First-principles data

Formula & Case & Functional & Remark & Harmonic wavenumber of the guest with the glass held still (highest mode) [cm-1] & Harmonic wavenumber of the guest with the glass held still (2nd highest mode) [cm-1] & Harmonic wavenumber of the guest with the glass held still (3rd highest mode) [cm-1] & Harmonic wavenumber of the guest with the glass held still (4th highest mode) [cm-1] & Harmonic wavenumber of the guest with the glass held still (5th highest mode) [cm-1] & Harmonic wavenumber of the guest with the glass held still (6th highest mode) [cm-1] \\
\hline
amorphous SiO2 structure of typical density obtained via bond-switching moves & one H2O molecule, at the transition state in the bottleneck of one simulation cell, within a ring of 7 Si and 7 O, centered 2.37 Å from the nearest atom of the unperturbed glass, shortest contact H···O 1.72 Å & r²SCAN+rVV10 & the glass is a bond-switching model & 3840 & 3740 & 1630 & 520 & 400 & 330 \\